Computed values

Calculations on orthorhombic Sn2Nb [Fddd, #70] (r2SCAN structure, axes a < b < c) with r2SCAN + spin-orbit coupling yield a ⟨v_F⟩ of 4.31 ×10⁵ m/s.

Calculations on trigonal Pb2Ag5O6 [P-31m, #162] (r2SCAN structure) with hybrid DFT (HSE06) yield a ⟨v_F⟩ of 7.27 ×10⁵ m/s.

Calculations on orthorhombic diniobium carbide [Pnma, #62] (r2SCAN structure, axes b < c < a) with DFT-PBEsol yield a ⟨v_F⟩ of 3.45 ×10⁵ m/s.

Calculations on ZrNi2 [Fd-3m] (r2SCAN structure) with DFT (r2SCAN) (remark: the lattice has imaginary phonons at 295 K in one or more functionals) yield a ⟨v_F⟩ of 2.69 ×10⁵ m/s.

Calculations on cubic Ga4Pt13Y6 [Im-3m, #229] (r2SCAN structure) with DFT-PBEsol yield a ⟨v_F⟩ of 4.42 ×10⁵ m/s.

With DFT (r2SCAN), we obtain for rhombohedral Ni2LaSi [R-3m, #166] (r2SCAN structure) a ⟨v_F⟩ of 5.92 ×10⁵ m/s.

With hybrid DFT (HSE06), we obtain for orthorhombic PtTaTe5 [Cmcm, #63] (r2SCAN structure, axes a < b < c) (remark: without dispersion, so weakly bound layers or chains may lie too far apart) a ⟨v_F⟩ of 8.93 ×10⁵ m/s.

Calculations on filled skutterudite LaOs4P12 [Im-3] (r2SCAN structure) with DFT (r2SCAN) yield a ⟨v_F⟩ of 2.62 ×10⁵ m/s.

Calculations on Lu4B3C4 [P-1] (r2SCAN structure, axes a < b < c) with DFT (r2SCAN) yield a ⟨v_F⟩ of 6.32 ×10⁵ m/s.

With DFT-PBEsol, we obtain for AuSb2 [Pa-3] (r2SCAN structure) a ⟨v_F⟩ of 7.70 ×10⁵ m/s.

Calculations on hcp magnesium (r2SCAN structure) with LAK yield a ⟨v_F⟩ of 11.7 ×10⁵ m/s.

With DFT (r2SCAN), we obtain for Zr5Sb3P [P63/mcm] (r2SCAN structure) a ⟨v_F⟩ of 3.47 ×10⁵ m/s.

With LAK, we obtain for cubic InPdLi2 [F-43m, #216] (r2SCAN structure) a ⟨v_F⟩ of 10.2 ×10⁵ m/s.

Calculations on tetragonal Nb5Se4 [I4/m, #87] (r2SCAN structure) with DFT-PBEsol yield a ⟨v_F⟩ of 3.77 ×10⁵ m/s.

Calculations on tetragonal AgTi2 [I4/mmm, #139] (r2SCAN structure) with DFT (r2SCAN) yield a ⟨v_F⟩ of 4.68 ×10⁵ m/s.

With DFT-PBEsol, we obtain for orthorhombic Sn2La [Cmmm, #65] (r2SCAN structure, axes a < c < b) a ⟨v_F⟩ of 6.37 ×10⁵ m/s.